DFT results

Crystal & Space group & System & Functional & Work function [eV] \\
\hline
(21-31) Ni2Co3Y surface & #191 & - & r²SCAN & 3.94 \\
(111) SnZrCu2 surface & #225 & - & r²SCAN & 4.81 \\
(100) OsGd3 surface & #62 & - & r²SCAN & 2.80 \\
Rh2InSi & Pnma & (110) surface & r²SCAN & 4.62 \\
Th2B2C3 & Pnnm & (111) surface & r²SCAN & 2.83 \\
(010) MoHfO4 surface & #65 & - & r²SCAN & 4.39 \\
CoZn3 & P63/mmc & (10-10) surface & r²SCAN & 4.48 \\
(012) AlHo4Se2 surface & #63 & - & r2SCAN+rVV10 & 3.72 \\
(104) BeOs3Ti4 surface & #123 & - & r²SCAN & 4.55 \\
(20-23) Re2C surface & #194 & - & r²SCAN & 4.95 \\
Y3Fe2Si3 & Cmcm & (010) surface & r²SCAN & 2.81 \\
(112) MoHfSi surface & #62 & - & r²SCAN & 4.26 \\
(10-14) Fe3VSi2 surface & #164 & - & r²SCAN & 4.67 \\
MnZnSb & P21/m & (001) surface & r²SCAN & 4.26 \\
(010) InCu2Se2S surface & #36 & - & r²SCAN & 5.55 \\
(331) C15 BiAu2 surface & - & - & r²SCAN & 4.54 \\
(107) MoSi2-type PdTi2 surface & #139 & - & r²SCAN & 3.76 \\
(310) RhNi2Y6 surface & #71 & no spin & r²SCAN & 3.20 \\
(110) D03 Fe3Si surface & - & - & r²SCAN & 4.73 \\
(111) TlNi6Pr12 surface & #204 & no spin & r²SCAN & 3.01 \\
(100) Al4RhLi3 surface & #139 & - & r²SCAN & 3.69 \\
(10-10) CrS surface & #194 & - & r²SCAN & 5.15 \\
(110) Bi3TiNd surface & #57 & - & r2SCAN+rVV10 & 4.32 \\
(101) RuLuGe surface & #62 & - & r²SCAN & 3.31 \\